First-principles data

glassy S₀.₄Ge₀.₃₄Ga₀.₁₅As₀.₁₁ by r2SCAN+D3 (remark: a learned potential made the glass) => formation energy per atom (ΔEf) -0.241 eV per atom
glassy S₀.₇₆Ge₀.₂₄ by r2SCAN+D3 (remark: a learned potential made the glass) => formation energy per atom (ΔEf) -0.185 eV per atom